Calculated properties

With r2SCAN, we obtain for ZnZr₄In₅ in P4/mmm, #123 a DOS near EF (about ±0.2 eV) of 0.562 states/eV per atom.
With PBEsol, we obtain for In₃AlP₃As in Cm, #8 ((010)-plane biaxial strain: +1.2%) a calculated band gap of 0.70 eV.
With PBEsol, we obtain for Sc4CoRh5Sn4 in Pm a cell length a of 7.619 angstrom, a cell parameter along the b axis of 4.444 angstrom, a lattice parameter c of 7.701 angstrom, a density ρ of 8.308 g/cm³, an average nearest-neighbor distance of 2.668 angstrom and a ∠(a, c) of the conventional cell of 109.7 degrees.
With r2SCAN, we obtain for Nb₈Co₄SnSb₃ in Cm, #8 ((100)-plane biaxial strain: -2.4%) an average volume per atom of 17.3 Å3/atom.